Computed values

| Crystal | Space group | System | Method | Remark | Result |
|---|---|---|---|---|---|
| tetragonal U₂RhC₂ | I4/mmm | substitutional B impurity at the C site (B_{C}), 1-in-10 replacement | r2SCAN meta-GGA | - | density of states within about 0.4 eV of the Fermi energy 0.960 states/eV per atom; electron spin polarization in an energy window around EF 67.20 %; net μ_spin per cell 12.66 μ_B; maximum site-projected spin moment 1.203 μ_B |
| Zr4InC2Se | P-6m2 | neutral Zr vacancy (site 1 of 2), 32-atom cell | DFT (PBEsol) | - | density of states within about 0.4 eV of the Fermi energy 0.330 states/eV per atom |
| AlB2-type ScB₂ | P6/mmm | substitutional vanadium impurity at the Sc site, 1-in-8 replacement | r2SCAN meta-GGA | - | density of states within about 0.4 eV of the Fermi energy 0.242 states/eV per atom |
| rhombohedral KScS₂ | R-3m | (11-20)-oriented surface, film thickness 9.5 Å | HSE06 hybrid DFT | - | electron affinity χ 2.28 eV |
| Nb₂Co₇ | - | (001) film, thickness of about 12 Å, with substitution of the outermost Co by Cu | DFT (PBEsol) | - | mean NN distance 2.397 Å; thickness excluding van der Waals radii 10.07 Å; first-neighbor distance from a substitutional site to the film's host atoms 2.476 Å |
| HfTaN | P4/nmm | (100) surface, 4.9 Å film | MACE-MPA-0 (machine-learned potential) | - | surface energy per unit area 2.25 J/m2 |
| rhombohedral Co₂CuSn₄ | R-3m | (10-11)-oriented surface, film thickness 7.0 Å | r²SCAN+rVV10 | - | surface energy per unit area 1.21 J/m2 |
| triclinic Hf₄Zr₃ScAl₁₂ | P1 | - | r2SCAN meta-GGA | - | avg. distance from Sc to its 13 NNs 3.093 Å |
| rhombohedral ZrTi₂VN₄ | R-3m | (11-20)-oriented surface, film thickness 4.5 Å | HSE06 hybrid DFT | - | density of states within about 0.2 eV of the Fermi energy 0.326 states/eV per atom |
| orthorhombic Zr₂CSi | Pmn2₁ | (100)-oriented surface, film thickness 6.4 Å | r2SCAN meta-GGA | - | density of states within about 0.2 eV of the Fermi energy 0.397 states/eV per atom |
| monoclinic TiHf₅C₅N | P2/m | neutral C interstitial (Cᵢ), calculated in a cell of 24 atoms | DFT (PBEsol) | - | density of states within about 0.4 eV of the Fermi energy 0.193 states/eV per atom |
| tetragonal Ti₂MnPt₂CuAl₂ | P-4m2 | neutral vacant Pt site (Va_{Pt}) (site 2 of 2), 32-atom supercell, referenced to the pure elements | DFT (PBEsol) | - | ΔEf 2.62 eV |
| monoclinic CuGe₂P₃ | Cc | neutral vacant P site (Va_{P}) (site 3 of 3), 36-atom supercell, referenced to the pure elements | r2SCAN meta-GGA | - | ΔEf 2.10 eV |
| tetragonal BaAg₃Sn | I4mm | (100)-oriented surface, film thickness 9.9 Å | HSE06 hybrid DFT | - | work function φ 3.45 eV |
| tetragonal YSc₂Al | P4mm | substitutional Pb impurity at the Al site (Pb_{Al}), 1-in-8 replacement | HSE06 hybrid DFT | - | density of states within about 0.4 eV of the Fermi energy 0.937 states/eV per atom |
| trigonal La₂SnI₂ | P-3m1 | - | rVV10 | - | modulus of rigidity (Hill average) 11.65 GPa; modulus of elasticity (Hill average) 30.17 GPa; elastic stiffness c11 47.88 GPa; elastic stiffness c12 18.38 GPa; elastic stiffness c13 15.72 GPa |
| rhombohedral MgPdO₃ | R-3 | - | TM | - | volume per atom 10.5 Å^3/atom |
| cubic Mg₇TiH₁₆ | Fm-3m | neutral Ti interstitial (Tiᵢ), calculated in a cell of 24 atoms | r2SCAN meta-GGA | - | largest host-atom relaxation distance 0.243 Å |
| orthorhombic YAgSe₂ | P2₁2₁2₁ | (001)-oriented surface, film thickness 20.4 Å | HSE03 | - | theoretical lowest direct band-gap energy E_dir 1.955 eV |
| trigonal TiSi₂ | P3₂12 | substitutional Ag impurity at the Si site (Ag_{Si}), 1-in-18 replacement | HSE06 hybrid DFT | - | substitution energy E_sub 2.80 eV |
| tetragonal ScCoBN | P4/nmm | (100)-oriented surface, film thickness 8.2 Å | vdW-DF3-opt2 | - | work function φ 4.27 eV |
| Sr2Bi2O2Te3 | C2/m | (010) surface, 6.4 Å film | HSE06 hybrid DFT | - | work function φ 4.10 eV |
| BeHgGeSe4 | I-4 | Sb substituting for Ge, 1 in 5 | r²SCAN+D3(BJ) | doubtful: it includes the strain energy of another functional's geometry | substitution energy E_sub 1.32 eV |
| rhombohedral Ca₃Sc₃ZnS₈ | R-3m | neutral antisite Zn on the Sc sublattice (Zn_{Sc}), calculated in a cell of 60 atoms | r2SCAN meta-GGA | doubtful | density of states within about 0.4 eV of the Fermi energy 0.232 states/eV per atom |
| monoclinic In₂B₂As₃Sb | Cm | (010)-oriented surface, film thickness 7.4 Å | HSEsol | - | theoretical lowest direct band-gap energy E_dir 1.244 eV |
| tetragonal Nb₂RuSi₂ | P4/mbm | (100)-oriented surface, film thickness 12.1 Å | HISS | - | theoretical energy band gap 0.00 eV |
| monoclinic SrYAuS₃ | P2₁/m | - | HSE06 hybrid DFT | - | theoretical energy band gap 1.18 eV |
| monoclinic SrPb₂Se₃ | C2/m | - | vdW-DF3-opt2 | - | theoretical energy band gap 0.98 eV |
| monoclinic Ti₆N₅ | C2/m | (110)-oriented surface, film thickness 4.3 Å | HSE06 hybrid DFT | - | work function φ 3.30 eV |
| HfZrSn2S8 | C2/m | neutral Zr-on-Sn antisite, 24-atom cell | optB88-vdW | - | theoretical energy gap between occupied and unoccupied states 0.068 eV |
| monoclinic Hf₂TiCrC₄ | C2/m | (010)-oriented surface, film thickness 6.3 Å | HSE12s | - | theoretical energy band gap 0.00 eV |
| monoclinic Sb₂AsS₂ | C2/m | substitutional Mo impurity at the Sb site (Mo_{Sb}) (3-fold site), 1-in-12 replacement | r²SCAN+rVV10 | - | length of lattice vector a 10.79 Å; b lattice parameter 3.955 Å; c-axis length 12.07 Å; average bond length at the dopant site (3 nearest neighbors) 2.541 Å; volumetric strain based on volume per atom -3.117 % |